Calculated properties

At the DFT (PBEsol) level, Co4 Ni1 (C2/m) shows an electronic density of states near the Fermi level (within about 0.2 eV) of 1.116 states/eV per atom, an electron spin polarization in an energy window around E_F of -73.01 % and a maximum site-projected spin moment of 1.608 μB.

At the hybrid DFT (HSE06) level, Co3 Si1(0 1 0) surface (Cmcm) (11.0 Å slab) (remark: doubtful: the cells may be in different spin or electronic states, so their differences needn't come from the stated change) shows an electronic density of states near the Fermi level (within about 0.2 eV) of 0.166 states/eV per atom, an electron spin polarization in an energy window around E_F of 38.75 % and a maximum site-projected spin moment of 1.875 μB.

According to hybrid DFT (HSE06), the (100) surface of RhPt3 (I4/mmm) (9.7 Å film) has an electronic density of states near the Fermi level (within about 0.2 eV) of 1.127 states/eV per atom.

According to r2SCAN+D3(BJ)-ATM, MoPt5Cu4 (P4/mmm) has an electronic density of states near the Fermi level (within about 0.2 eV) of 0.689 states/eV per atom.

According to DFT (PBEsol), Ge1 Sb2 Se2 Te2(10-11) surface (R-3m) (3.5 Å slab) (remark: doubtful) has an electronic density of states near the Fermi level (within about 0.2 eV) of 0.450 states/eV per atom.

At the WC level, a (0001) film of MoRu2 (about 13 Å thick, with Co for the outermost Ru) shows an electronic density of states near the Fermi level (within about 0.2 eV) of 1.132 states/eV per atom, an electron spin polarization in an energy window around E_F of -16.27 % and a maximum site-projected spin moment of 0.813 μB.

According to HISS, Co1 Fe4 Pt3(1 0 0) surface (I4/mmm) (7.5 Å slab) (remark: doubtful: the cells may be in different spin or electronic states, so their differences needn't come from the stated change) has an electronic density of states near the Fermi level (within about 0.2 eV) of 0.208 states/eV per atom, an electron spin polarization in an energy window around E_F of -12.94 % and a maximum site-projected spin moment of 3.551 μB.

According to DFT (PBEsol), Cu3 Pd1(1 0 0) surface (I4/mmm) (9.2 Å slab) has an electronic density of states near the Fermi level (within about 0.2 eV) of 0.303 states/eV per atom.

According to HISS, Bi1 Cu3 Sn2(10-10) surface (P6_3/mmc) (10.9 Å slab) (remark: doubtful) has an electronic density of states near the Fermi level (within about 0.2 eV) of 0.295 states/eV per atom.

According to hybrid DFT (HSE06), the (10-10) surface of LaAg3Zn2 (P63/mmc) (11.8 Å film) has an electronic density of states near the Fermi level (within about 0.2 eV) of 0.399 states/eV per atom.

According to DFT (r2SCAN), Bi1 N2 S1 Ti4(11-20) surface (P-6m2) (4.8 Å slab) has an electronic density of states near the Fermi level (within about 0.2 eV) of 0.657 states/eV per atom.

According to DFT (r2SCAN), Co1 Ti1 (Pnma) has an electronic density of states near the Fermi level (within about 0.2 eV) of 0.858 states/eV per atom.

At the DFT (LDA) level, Sc3 Sn1 (Pm-3m) shows an electronic density of states near the Fermi level (within about 0.2 eV) of 1.930 states/eV per atom and a mean carrier speed at the Fermi energy of 1.944 10⁵ m/s.

At the mBEEF level, Ag1 Al4 Ge2 La1(10-10) surface (R-3m) (6.1 Å slab) (remark: doubtful) shows an electronic density of states near the Fermi level (within about 0.2 eV) of 0.303 states/eV per atom.

According to r2SCAN+rVV10, Hf2 S3 Ta1 Te3 (Cm) has an electronic density of states near the Fermi level (within about 0.2 eV) of 0.388 states/eV per atom.

At the HSEsol level, Co2 Fe2 Ni1 Pt1 (P-3m1) shows an electronic density of states near the Fermi level (within about 0.2 eV) of 0.225 states/eV per atom, an electron spin polarization in an energy window around E_F of -15.47 % and a maximum site-projected spin moment of 3.309 μB.